{"compound": "Si vacancy with added 4 H near the interface of HfO2/SiO2 on Si(001)", "system": "3.0 Å into the Si from interface 1, the upper (001) face of Si against SiO2", "method": "HSE06", "remark": "one site in one model; shallow levels aren't counted", "stable charge state throughout the Si band gap [e]": 0.00}